First-principles data

IrLaGe2 [Immm] was studied in DFT-r2SCAN, where its interband imaginary permittivity ε″ at 0.5 eV equals 43, its interband imaginary permittivity ε″ at 0.75 eV equals 29, its interband imaginary permittivity ε″ at 1 eV equals 27, its interband imaginary permittivity ε″ at 1.25 eV equals 18, its interband imaginary permittivity ε″ at 1.5 eV equals 17 and its interband imaginary permittivity ε″ at 2 eV equals 13.

τ-phase Co21U2B6 was studied in DFT-r2SCAN, where its interband imaginary permittivity ε″ at 0.5 eV equals 102, its interband imaginary permittivity ε″ at 0.75 eV equals 59, its interband imaginary permittivity ε″ at 1 eV equals 43, its interband imaginary permittivity ε″ at 1.25 eV equals 46, its interband imaginary permittivity ε″ at 1.5 eV equals 37 and its interband imaginary permittivity ε″ at 2 eV equals 27.

PtIrRhTi [Pmmm] was studied in DFT-r2SCAN, where its interband imaginary permittivity ε″ at 0.5 eV equals 13, its interband imaginary permittivity ε″ at 0.75 eV equals 21, its interband imaginary permittivity ε″ at 1 eV equals 37, its interband imaginary permittivity ε″ at 1.25 eV equals 34, its interband imaginary permittivity ε″ at 1.5 eV equals 31 and its interband imaginary permittivity ε″ at 2 eV equals 49.

InAuSb [P3m1] was studied in r2SCAN+rVV10, where its interband imaginary permittivity ε″ at 3 eV equals 7.7 and its interband imaginary permittivity ε″ at 5 eV equals 2.4.

Within DFT-r2SCAN, GaIr [C2/m] is found to have an interband imaginary permittivity ε″ at 0.5 eV of 44, an interband imaginary permittivity ε″ at 0.75 eV of 32, an interband imaginary permittivity ε″ at 1 eV of 20, an interband imaginary permittivity ε″ at 1.25 eV of 15, an interband imaginary permittivity ε″ at 1.5 eV of 16 and an interband imaginary permittivity ε″ at 2 eV of 19.

Within DFT-r2SCAN, AgNi2Y6 [Immm] is found to have an interband imaginary permittivity ε″ at 0.5 eV of 60, an interband imaginary permittivity ε″ at 0.75 eV of 47, an interband imaginary permittivity ε″ at 1 eV of 37, an interband imaginary permittivity ε″ at 1.25 eV of 31, an interband imaginary permittivity ε″ at 1.5 eV of 25 and an interband imaginary permittivity ε″ at 2 eV of 17.

SnZn3Zr2 [Fmmm] was studied in DFT-r2SCAN, where its interband imaginary permittivity ε″ at 0.5 eV equals 27, its interband imaginary permittivity ε″ at 0.75 eV equals 25, its interband imaginary permittivity ε″ at 1 eV equals 25, its interband imaginary permittivity ε″ at 1.25 eV equals 25, its interband imaginary permittivity ε″ at 1.5 eV equals 25 and its interband imaginary permittivity ε″ at 2 eV equals 19.

Pt8Y2P [Amm2] was studied in DFT-r2SCAN, where its interband imaginary permittivity ε″ at 3 eV equals 13 and its interband imaginary permittivity ε″ at 5 eV equals 6.8.

Within DFT-r2SCAN, InTc2Hf3 [P4/mmm] is found to have an interband imaginary permittivity ε″ at 0.5 eV of 7.5, an interband imaginary permittivity ε″ at 0.75 eV of 23, an interband imaginary permittivity ε″ at 1 eV of 21, an interband imaginary permittivity ε″ at 1.25 eV of 14, an interband imaginary permittivity ε″ at 1.5 eV of 15 and an interband imaginary permittivity ε″ at 2 eV of 26.

EuAl2Si2 [P-3m1] was studied in DFT-r2SCAN, where its interband imaginary permittivity ε″ at 0.5 eV equals 16, its interband imaginary permittivity ε″ at 0.75 eV equals 8.8, its interband imaginary permittivity ε″ at 1 eV equals 10, its interband imaginary permittivity ε″ at 1.25 eV equals 9.9, its interband imaginary permittivity ε″ at 1.5 eV equals 11 and its interband imaginary permittivity ε″ at 2 eV equals 10.

Within DFT-r2SCAN, YPdAuIn [F-43m] is found to have an interband imaginary permittivity ε″ at 3 eV of 6.6 and an interband imaginary permittivity ε″ at 5 eV of 8.6.

Sn12YCa3 [P4/mmm] was studied in DFT-r2SCAN, where its interband imaginary permittivity ε″ at 3 eV equals 8.3 and its interband imaginary permittivity ε″ at 5 eV equals 5.5.

Zn3Pt4Sr2Sb [P-4m2] was studied in DFT-r2SCAN, where its interband imaginary permittivity ε″ at 3 eV equals 8.8 and its interband imaginary permittivity ε″ at 5 eV equals 5.6.

GaIn2AgBa [I4mm] was studied in DFT-r2SCAN, where its interband imaginary permittivity ε″ at 3 eV equals 13 and its interband imaginary permittivity ε″ at 5 eV equals 3.8.

Within DFT-r2SCAN, Al3GaLa2 [Fmmm] is found to have an interband imaginary permittivity ε″ at 3 eV of 13 and an interband imaginary permittivity ε″ at 5 eV of 9.6.

Within DFT-r2SCAN, AuRhHf2 [C2/m] is found to have an interband imaginary permittivity ε″ at 0.5 eV of 62, an interband imaginary permittivity ε″ at 0.75 eV of 57, an interband imaginary permittivity ε″ at 1 eV of 41, an interband imaginary permittivity ε″ at 1.25 eV of 36, an interband imaginary permittivity ε″ at 1.5 eV of 28 and an interband imaginary permittivity ε″ at 2 eV of 17.

AlAu8 [I4/mmm] was studied in DFT-r2SCAN, where its interband imaginary permittivity ε″ at 3 eV equals 7.6 and its interband imaginary permittivity ε″ at 5 eV equals 4.7.

Fe2ErGe2 [I4/mmm] was studied in DFT-r2SCAN, where its interband imaginary permittivity ε″ at 3 eV equals 10 and its interband imaginary permittivity ε″ at 5 eV equals 9.6.

Within DFT-r2SCAN, ScAgZnSn [Pmmm] is found to have an interband imaginary permittivity ε″ at 3 eV of 12 and an interband imaginary permittivity ε″ at 5 eV of 8.3.

Within DFT-r2SCAN, Ga2AgPdSr [P4/nmm] is found to have an interband imaginary permittivity ε″ at 0.5 eV of 40, an interband imaginary permittivity ε″ at 0.75 eV of 48, an interband imaginary permittivity ε″ at 1 eV of 46, an interband imaginary permittivity ε″ at 1.25 eV of 33, an interband imaginary permittivity ε″ at 1.5 eV of 22 and an interband imaginary permittivity ε″ at 2 eV of 9.7.

Within DFT-r2SCAN, In8CuSc2 [P4/mmm] is found to have an interband imaginary permittivity ε″ at 3 eV of 15 and an interband imaginary permittivity ε″ at 5 eV of 4.5.

AlZr2 [Cmcm] was studied in DFT-r2SCAN, where its interband imaginary permittivity ε″ at 3 eV equals 15 and its interband imaginary permittivity ε″ at 5 eV equals 8.0.

Within DFT-r2SCAN, Al2Ag9Sr [I4_1/amd] is found to have an interband imaginary permittivity ε″ at 3 eV of 2.9 and an interband imaginary permittivity ε″ at 5 eV of 4.5.

Within DFT-r2SCAN, Ga3Zn3CuPd2 [P-62m] is found to have an interband imaginary permittivity ε″ at 3 eV of 12 and an interband imaginary permittivity ε″ at 5 eV of 7.7.

Au2Sc3Y [Pmc2_1] was studied in DFT-r2SCAN, where its interband imaginary permittivity ε″ at 0.5 eV equals 38, its interband imaginary permittivity ε″ at 0.75 eV equals 26, its interband imaginary permittivity ε″ at 1 eV equals 26, its interband imaginary permittivity ε″ at 1.25 eV equals 25, its interband imaginary permittivity ε″ at 1.5 eV equals 24 and its interband imaginary permittivity ε″ at 2 eV equals 15.

Y4SiI5 [C2/m] was studied in r2SCAN+rVV10, where its interband imaginary permittivity ε″ at 3 eV equals 2.7 and its interband imaginary permittivity ε″ at 5 eV equals 3.9.

Within DFT-r2SCAN, SnRhY2 [P2_1/m] is found to have an interband imaginary permittivity ε″ at 3 eV of 12 and an interband imaginary permittivity ε″ at 5 eV of 6.9.

Within r2SCAN+rVV10, PtBa3 [Cmcm] is found to have an interband imaginary permittivity ε″ at 0.5 eV of 55, an interband imaginary permittivity ε″ at 0.75 eV of 37, an interband imaginary permittivity ε″ at 1 eV of 21, an interband imaginary permittivity ε″ at 1.25 eV of 19, an interband imaginary permittivity ε″ at 1.5 eV of 19 and an interband imaginary permittivity ε″ at 2 eV of 9.4.

Within DFT-r2SCAN, Y6ZnAl5 [Cmmm] is found to have an interband imaginary permittivity ε″ at 3 eV of 16 and an interband imaginary permittivity ε″ at 5 eV of 4.2.

Within DFT-r2SCAN, YLa2Si2 [P4/mbm] is found to have an interband imaginary permittivity ε″ at 3 eV of 13 and an interband imaginary permittivity ε″ at 5 eV of 9.5.

YPdSn3 [I4mm] was studied in DFT-r2SCAN, where its interband imaginary permittivity ε″ at 3 eV equals 17 and its interband imaginary permittivity ε″ at 5 eV equals 6.6.

In5Mg6Ge [P2/m] was studied in DFT-r2SCAN, where its interband imaginary permittivity ε″ at 0.5 eV equals 105, its interband imaginary permittivity ε″ at 0.75 eV equals 39, its interband imaginary permittivity ε″ at 1 eV equals 33, its interband imaginary permittivity ε″ at 1.25 eV equals 25, its interband imaginary permittivity ε″ at 1.5 eV equals 15 and its interband imaginary permittivity ε″ at 2 eV equals 22.